First-principles data

## Ba3RhTaO7 [I4mm]
MACE-MPA-0 (machine-learned potential) results
elastic modulus C$_{44}$: 35.21 GPa

## rhombohedral ZnMg$_3$Si$_2$O$_8$ [R-3m, no. 166]
MACE-MPA-0 (machine-learned potential) results
elastic modulus C$_{44}$: 96.90 GPa
ν (Hill average): 0.249
speed of sound (longitudinal, polycrystalline): 8.744 km/s
speed of sound (shear waves, polycrystal): 5.051 km/s
Debye temperature from elastic constants: 778.6 K

## hexagonal Si$_3$C$_2$Ge [P6$_3$mc, no. 186]
PET-OMat-S (machine-learned potential) results
elastic modulus C$_{44}$: 49.13 GPa
ν (Hill average): 0.313
Vickers hardness H$_V$ from an empirical formula: 8.840 GPa
speed of sound (longitudinal, polycrystalline): 7.526 km/s
speed of sound (shear waves, polycrystal): 3.928 km/s
Debye temperature from elastic constants: 553.7 K

## trigonal HgZnSeTe [P3m1, no. 156]
DFT-PBE results
remark: doubtful
elastic modulus C$_{44}$: 14.10 GPa
ν (Hill average): 0.330
speed of sound (longitudinal, polycrystalline): 3.153 km/s
speed of sound (shear waves, polycrystal): 1.589 km/s
Debye temperature from elastic constants: 170.0 K

## rhombohedral In$_4$PAsSb$_2$ [R3m, no. 160]
DFT-PBEsol results
elastic modulus C$_{44}$: 20.44 GPa
ν (Hill average): 0.304
Vickers hardness H$_V$ from an empirical formula: 3.367 GPa
speed of sound (longitudinal, polycrystalline): 3.801 km/s
speed of sound (shear waves, polycrystal): 2.017 km/s
Debye temperature from elastic constants: 214.5 K

## NaCl-type InP
DFT (r2SCAN) results
elastic modulus C$_{44}$: 34.55 GPa
ν (Hill average): 0.286
speed of sound (longitudinal, polycrystalline): 4.935 km/s
speed of sound (shear waves, polycrystal): 2.704 km/s
Debye temperature from elastic constants: 326.7 K
experiment: InP (F-43m): longitudinal speed of sound = 4.99 km/s, transverse speed of sound = 3.1 km/s, Debye temperature = 322 K (calorimetric, low-temperature specific heat); InP (zincblende, F-43m): Poisson's ratio = 0.37 (single crystal, 300 K, stress and strain within (111) plane, derived from measured elastic constants, ultrasound velocity)

## hexagonal HfSiC$_2$ [P6$_3$mc, no. 186]
PET-OMAD-S (machine-learned potential) results
elastic modulus C$_{44}$: 33.44 GPa

## tetragonal SnCa$_6$Sr [P4/mmm, no. 123]
SevenNet-0 (machine-learned potential) results
elastic modulus C$_{44}$: 8.65 GPa

## tetragonal In$_3$Hg$_2$RhCe [P-4m2, no. 115]
MACE-MPA-0 (machine-learned potential) results
elastic modulus C$_{44}$: 39.33 GPa

## tetragonal CoMnLa$_2$Si$_2$ [P-4m2, no. 115]
SevenNet-0 (machine-learned potential) results
elastic modulus C$_{44}$: 20.06 GPa

## tetragonal Sc$_2$CuAgS$_4$ [I-4, no. 82]
MACE-MPA-0 (machine-learned potential) results
elastic modulus C$_{44}$: 14.46 GPa
ν (Hill average): 0.418
speed of sound (longitudinal, polycrystalline): 4.538 km/s
speed of sound (shear waves, polycrystal): 1.703 km/s
Debye temperature from elastic constants: 202.4 K

## trigonal Ga$_2$InBSb$_4$ [P3m1, no. 156]
PET-OMat-S (machine-learned potential) results
elastic modulus C$_{44}$: 5.50 GPa